Calculated properties

DD-RSH-CAM predicts that a H interstitial defect (H_i) in monoclinic Ba2TiS4 in P2_1/m, No. 11 (remark: further charges may be stable) has a trap level Et − Ev (+/-) of 2.54 eV and a trap depth Ec − Et (+/-) of 1.47 eV.

r2SCAN meta-GGA gives a neutral Ir vacancy (V_Ir) in triclinic Bi3IrO7 in P-1, No. 2 (site 1b at 0 0 0.5, Ir-rich) (remark: ends as Bi on Ir's site beside a vacancy of Bi) an E_f of 3.83 eV.

r2SCAN meta-GGA predicts that cubic ZrCo4Cu in F-43m, No. 216 has a C44 of 47.7 GPa.

r2SCAN + SOC predicts that Hf2Co2Si in Cmmm has a Hf orbital magnetic moment (spin quantization axis along c) of -0.016 Bohr magnetons, a Si orbital magnetic moment (spin quantization axis along c) of 0.002 Bohr magnetons, a Hf orbital moment for magnetization along the b axis of -0.006 Bohr magnetons, a Co orbital moment for magnetization along the b axis of 0.049 Bohr magnetons and a Si orbital moment for magnetization along the b axis of -0.003 Bohr magnetons.